Calculations on TaNbVN3 (space group P3m1, #156) with PBEsol+DMFT yield a maximum long-time d-shell magnetic moment in the paramagnetic phase of 0.028 Bohr magnetons, a largest equal-time local magnetic moment of any d shell of 1.684 Bohr magnetons and a quasiparticle mass enhancement factor m*/mb of 1.134.
Calculations on K2TiBr4I2 (space group C2/m) with BEEF-vdW yield a cell volume per atom of 38 Å³/atom.
With vdW-DF-C09, we obtain for Cu2Ag (space group P63/mmc, #194) (remark: doubtful: it includes the strain energy of another functional's geometry) a formation energy from the elements of 0.2 eV atom⁻¹.
With DFT-PBEsol, we obtain for Ca4Al4P4CN3 (space group I4mm, #107) (lattice parameters set to Ca4Fe4P4CN3 values) a density of electronic states g(E) within roughly 0.4 eV on either side of the Fermi level of 0.303 states/eV per atom.